DFT results

crystal, case, functional, remark, result
amorphous In-Ga oxide (In:Ga = 1:1), "O atom (bonded to 2 In and 1 Ga; 3.80 Å from the defect) at an O vacancy (charge +2; the missing O was bonded to 3 In and 1 Ga; nearest metals In at 2.2 Å, Ga at 2.3 Å, In at 2.5 Å, In at 2.6 Å and Ga at 3.8 Å)", LAK on r2SCAN geometries, "such values missed their lab check; a learned potential made the glass; the sign means little, as η is near 1", quadrupole coupling C_Q of ¹⁷O 5.60 MHz
"InGaZnO₄ (amorphous, quench rate = 270 K/ps)", "O atom (bonded to 2 In and 2 Ga; 3.61 Å from the defect) at an O vacancy holding one H (charge +1; as H on metal; the missing O was bonded to 1 In and 2 Zn; nearest metals Zn at 1.8 Å, In at 2.2 Å, Zn at 2.3 Å, In at 2.8 Å and Ga at 3.1 Å)", r2SCAN meta-GGA, such values missed their lab check; a learned potential made the glass; includes a lasting rearrangement of the glass, quadrupole coupling C_Q of ¹⁷O 1.74 MHz; field-gradient asymmetry η 0.68